Rh2PdPt (P4mm) | r²SCAN | ρ × λ (worst axis): 6.61 ×10⁻¹⁶ Ω m²
Al2BaCu4 (No. 140) | r²SCAN | ρ × λ (worst axis): 18.6 ×10⁻¹⁶ Ω m²
As2Ba5 (No. 15) | r2SCAN+rVV10 | ρ × λ (worst axis): 152 ×10⁻¹⁶ Ω m² | degree of spin polarization of the current: 98 %
CuNi2Sc2 (No. 71) | r²SCAN | ρ × λ (worst axis): 24.5 ×10⁻¹⁶ Ω m²
As3GaLa2Ni4 (No. 115) | r²SCAN | ρ × λ (worst axis): 26.7 ×10⁻¹⁶ Ω m²
Au2Ta3 (No. 139) | r²SCAN | ρ × λ (worst axis): 21.2 ×10⁻¹⁶ Ω m²
BaMg6Y (No. 187) | r²SCAN | ρ × λ (worst axis): 22.3 ×10⁻¹⁶ Ω m²
Cr2Ni9Sn (No. 123) | r²SCAN | ρ × λ (worst axis): 23.4 ×10⁻¹⁶ Ω m² | degree of spin polarization of the current: 35 %
Ho2PdGe6 (Amm2) | r²SCAN | ρ × λ (worst axis): 55.8 ×10⁻¹⁶ Ω m²
CoFe2Y (No. 166) | r²SCAN | ρ × λ (worst axis): 24.2 ×10⁻¹⁶ Ω m² | degree of spin polarization of the current: 42 %
Y2C (P-3m1) | r2SCAN+rVV10 | ρ × λ (worst axis): 64.1 ×10⁻¹⁶ Ω m²
La2Rh3IrGe4 (P-4m2) | r²SCAN | ρ × λ (worst axis): 35.2 ×10⁻¹⁶ Ω m²